TiMoC (#160), Ta dopant on a Mo site (site 2 of 2), 1 in 8 by MACE-MPA-0 (machine-learned potential) → energy of substitution -0.62 eV
SiO2 (#12), Li dopant on a Si site (site 1 of 2), 1 in 12 by r2SCAN meta-GGA → energy of substitution 10.16 eV
Pt3Ag5 (#123), Mg dopant on an Ag site (site 2 of 3), 1 in 20 by DFT (PBEsol) → energy of substitution -1.39 eV
Zn8S5Se3 (#25), As dopant on a Se site (site 2 of 2), 1 in 6 by vdW-DF-cx (remark: doubtful: it includes the strain energy of another functional's geometry) → energy of substitution 2.04 eV
CdZnI4 (P-4m2), Br substituting for I (next to 2 Cd), 1 in 16 by HSE06+D3(BJ) (remark: doubtful: it includes the strain energy of another functional's geometry) → energy of substitution -0.23 eV
In5Ga2P5As2 (#44), Te dopant on an As site (next to 4 In), 1 in 4 by PBEsol+D3(BJ) (remark: doubtful: it includes the strain energy of another functional's geometry) → energy of substitution 0.92 eV
Cr2TiTa2C5 (R3m), Nb substituting for Ti, 1 in 4 by DFT (PBEsol) (remark: not the ground state; doubtful: the cells may differ in a second way, such as a distortion that only some of them made, so their differences needn't come from the stated change) → energy of substitution 0.39 eV
2H-NbS2, Pd dopant on a Nb site, 1 in 8 by PET-OMAD-S (machine-learned potential) (remark: doubtful: it includes the strain energy of another functional's geometry) → energy of substitution 3.26 eV
4Hb-TaS2, Pt dopant on a Ta site (site 1 of 2), 1 in 12 by HSE06+D3(BJ) → energy of substitution 3.05 eV
B8N3P4As (#25), Ge dopant on a B site (site 1 of 6), 1 in 32 by HSE06 hybrid DFT → energy of substitution 3.03 eV
Sn3Si5C6Ge2 (P1), Pb substituting for Si (site 5 of 5), 1 in 10 by PET-MAD-S 1.6 (machine-learned potential) (remark: doubtful: the cells may differ in a second way, such as a distortion that only some of them made, so their differences needn't come from the stated change) → energy of substitution 2.10 eV
chalcopyrite CuBSe2, Te dopant on a Cu site, 1 in 10 by r2SCAN meta-GGA → energy of substitution 3.88 eV
InAl4PAs4 (#160), Ge dopant on an As site (site 3 of 4), 1 in 16 by DFT (PBEsol) → energy of substitution 1.59 eV
TiAu9 (#12), Cd dopant on an Au site (site 2 of 5), 1 in 27 by MACE-MPA-0 (machine-learned potential) → energy of substitution -0.36 eV
CoPd3Si4 (#6), Al dopant on a Co site, 1 in 4 by OFR2 (remark: doubtful: it includes the strain energy of another functional's geometry) → energy of substitution 1.89 eV
Sc2Rh5B2Ge (P4/mbm), Ta substituting for Sc, 1 in 8 by r2SCAN meta-GGA (remark: doubtful) → energy of substitution 1.95 eV